Simulation summary

[r²SCAN+rVV10 with HSE06 band edges] titanium trisulfide (P21/m), As_S, 2e (0.03, 0.25, 0.82), under optimal growth conditions for forming this defect (remark: further charges may be stable): defect formation energy of the +3 charge state for E_F at the valence band edge = 1.33 eV, defect formation energy of the +2 charge state for E_F at the valence band edge = 1.51 eV, defect formation energy of the +1 charge state for E_F at the valence band edge = 1.54 eV, defect formation energy of the 0 charge state for E_F at the valence band edge = 1.79 eV, defect formation energy of the -1 charge state for E_F at the valence band edge = 2.40 eV